Computed values

formula & case & functional & remark & substitution energy [eV] \\
\hline
B11 AuTi & point defect Nb_Ti, 1 in every 16 substituted & DFT-r2SCAN & doubtful: it includes the strain energy of another functional's geometry & 0.56 \\